Calculations on Cu2CdI4 [#121] with PBE yield a computed band gap of 1.23 eV.
With HSE06, we obtain for KMg4Sb3 [#166] a computed band gap of 1.19 eV.
With HSE06, we obtain for LiBa2InO4 [#82] a computed band gap of 4.13 eV.
Calculations on Na2S [P42/mmc] with r2SCAN yield a computed band gap of 1.64 eV.